Calculations on Fr₂Na₂TeSe in #74 with CAM-B3LYP (remark: doubtful: it includes the strain energy of another functional's geometry) yield an energy of mixing ΔE_mix (reference states: FrNaTe and FrNaSe, both in space group P4/nmm) of 9.992 meV/atom.